Calculated properties

r2SCAN run on Y3Pt5Se (space group P4/nmm, no. 129) finished: net magnetization = 0.00 μB per atom
r2SCAN run on TiTa2W5Hg (space group Cmcm, no. 63) finished: net magnetization = 0.00 μB per atom
HSE06+D3 run on GaSbO3 (space group Pnma, no. 62) finished: net magnetization = 0.00 μB per atom
r²SCAN+rVV10 run on SrLaY2NiBi3S (space group R3m, no. 160) finished: net magnetization = 0.00 μB per atom
r2SCAN run on Li2PbSiO4 (space group I-42m, no. 121) finished: net magnetization = 0.00 μB per atom
HSE06 run on TiO2 (space group Pmmn) finished: net magnetization = 0.00 μB per atom
r2SCAN run on Mn4Ir5Au3Al2 (space group P4mm, no. 99) finished: net magnetization = 0.00 μB per atom
r2SCAN run on NiBeP (space group Pnma, no. 62) finished: net magnetization = 0.00 μB per atom
BEEF-vdW run on ordered Hf0.2Ti0.8Ni3 (space group P4/m, no. 83) finished: net magnetization = 0.00 μB per atom
r²SCAN+rVV10 run on RaTiO3 (space group P63/mmc, no. 194) finished: net magnetization = 0.00 μB per atom
r²SCAN+U+rVV10 run on WO3 (space group P21/c, no. 14) finished: net magnetization = 0.00 μB per atom
r²SCAN+rVV10 run on Ba2AuO3 (space group Cmcm, no. 63) finished: net magnetization = 0.00 μB per atom
r2SCAN run on CrPt4Ga2 (space group P2/m, no. 10) finished: net magnetization = 0.00 μB per atom
r²SCAN+rVV10 run on K2AgVSe4 (space group Fddd, no. 70) finished: net magnetization = 0.00 μB per atom
r2SCAN run on Ba2TiTaO6 (space group Fm-3m) (remark: the magnetic order is undecided) finished: net magnetization = 0.07 μB per atom
r²SCAN+rVV10 run on RaCu2Te2 (space group Pnma, no. 62) finished: net magnetization = 0.00 μB per atom
r2SCAN run on HfMo3C3 (space group Pm-3m, no. 221) finished: net magnetization = 0.00 μB per atom
r2SCAN run on GdHf16V(CN2)9N18 (space group Cm, no. 8) (remark: the magnetic order is undecided) finished: net magnetization = 0.11 μB per atom
r2SCAN run on Y2AsO2 (space group P42/mnm, no. 136) finished: net magnetization = 0.00 μB per atom
r²SCAN+rVV10 run on ThRh2As (space group P21/c, no. 14) finished: net magnetization = 0.00 μB per atom
r²SCAN+U run on Sr7PbCu24O32 (space group Pmmm, no. 47) finished: net magnetization = 0.00 μB per atom
PBEsol run on CsBaBi2Nb3O12 (space group R32, no. 155) finished: net magnetization = 0.00 μB per atom
r2SCAN run on CsCo3O6 (space group Cmcm, no. 63) finished: net magnetization = 0.00 μB per atom
r²SCAN+rVV10 run on Ti2W8Se13S16 (space group P-1, no. 2) finished: net magnetization = 0.00 μB per atom